According to MACE-MPA-0 (machine-learned potential), Sn2HfO4 [P42/mbc] has a volume of 17.5 Å³ per atom. At the HSE level, Nb₅Ni₂ [I4/mmm, No. 139] shows a computed band gap of 0.00 eV.